Computed values

PBEsol gives HfTa$_{2}$NbC$_{4}$ in Cmmm, no. 65 (ε_[100] = +1.5%, uniaxial) a density of states N(E) averaged over approximately E$_{F}$ ± 0.2 eV of 0.311 states/eV per atom. PBE gives MnFePt$_{6}$ in P4/mmm, no. 123 a density of states N(E) averaged over approximately E$_{F}$ ± 0.2 eV of 0.795 states/eV per atom, a spin polarization near the Fermi level of 1.89 % and a max. atomic spin moment m$_{s}$ of 3.627 μB. r²SCAN predicts that WP in P63mc has a density of states N(E) averaged over approximately E$_{F}$ ± 0.2 eV of 0.621 states/eV per atom and a mean carrier speed at the Fermi energy of 4.828 10⁵ m/s. PBEsol gives KNi$_{2}$Se$_{2}$ in I4/mmm, no. 139 ((001)-plane biaxial strain: +1.6%) a density of states N(E) averaged over approximately E$_{F}$ ± 0.2 eV of 1.046 states/eV per atom, an elastic strain energy of 1.975 meV atom⁻¹ and an average in-plane stress (tensile positive) of 1.006 GPa.